DFT results

r²SCAN+rVV10 run on C₁₅H₁₂BrN₃O (space group P2₁) finished: Br quadrupolar coupling constant CQ (absolute value) = 575 MHz, max. NQR freq. (Br) = 287 MHz